DFT results

[r2SCAN] hawleyite (cadmium sulphide), gold incorporated on the cadmium sublattice (remark: the spin is unsure; this charge state isn't settled): Au site-projected magnetic moment inside the PAW augmentation sphere, defect charge +2 = 0.24 Bohr magnetons